At the r²SCAN level, the In$_{2}$GaP$_{2}$Sb (100) surface [I$\bar{4}$m2, No. 119] (film thickness 10.5 Å) shows a mean distance to the nearest neighbour of 2.507 Å, a distance between the film's outermost nuclei of 9.497 Å and a shortest distance between two atoms of 2.337 Å.
According to HSEsol, a Re-for-Co substitution in cobalt silicide (Co$_{3}$Si) [P6$_{3}$/mmc, No. 194] (1 in every 18 substituted) has a density of states within about 0.4 eV of the Fermi level of 0.489 states/eV per atom.
At the r2SCANh level, a Bi-for-Sb substitution in uranium palladium antimonide (U$_{3}$Pd$_{3}$Sb$_{4}$) [I$\bar{4}$3d, No. 220] (1 in every 16 substituted) shows a calculated widest gap near the Fermi level of 0.837 eV, a calculated gap between filled and empty levels of 0.837 eV, a net spin moment of the cell of 24 μB and a largest spin moment on one atom of 2.083 μB.
According to SOGGA, Zn substituting for Cu in Cu2CdGeTe4 [I-42m] (1 in 8) has a substitution energy of -0.1 eV.
According to HSE, the (001) surface of HgP2 [P43212] (14.7 Å film) has a calculated smallest direct gap of 2.106 eV.
At the HSE level, the (100) face of tantalum titanium silicide (TaTi$_{2}$Si$_{3}$) [P2/m, No. 10] (film thickness 11.2 Å) (remark: doubtful) shows a density of states within about 0.2 eV of the Fermi level of 0.404 states/eV per atom.
At the HSE12s level, the (100) face of molybdenum boride (MoB) [I4$_{1}$/amd, No. 141] (film thickness 6.2 Å) (remark: doubtful: it includes the strain energy of another functional's geometry) shows a surface energy of 4.1 J/m².
According to rMS-RPBEl, a neutral Hf monovacancy (site 2 of 2) in Hf$_{4}$GeC$_{2}$S [P$\bar{6}$m2, No. 187] (pure-element reservoirs, 32-atom supercell) (remark: doubtful: it includes the strain energy of another functional's geometry) has a formation energy of 4.8 eV.
At the r²SCAN level, Sc$_{4}$AgIn$_{2}$Ga intermetallic [R$\bar{3}$m, No. 166] shows a density of states within about 0.2 eV of the Fermi level of 0.795 states/eV per atom.
At the MEAM (force field) level, TiV$_{3}$ intermetallic [Cmcm, No. 63] (remark: doubtful: it relaxed to a cell whose proportions differ from the given one's by over 8%; without LO-TO splitting) shows a highest zone-center phonon of 351 cm⁻¹.
At the r²SCAN level, a neutral Sc monovacancy in ScRhZn$_{4}$ intermetallic [F$\bar{4}$3m, No. 216] (periodic cell with 24 atoms) shows a mean outward shift of the defect site's first shell of neighbours of -0.012 Å and a largest shift of a host atom of 0.130 Å.
According to PBEsol+D3, the (001) face of mercury lead bromide (HgPb$_{2}$Br$_{4}$) [C2/m, No. 12] (film thickness 21.7 Å) has a calculated band gap of 1.9 eV.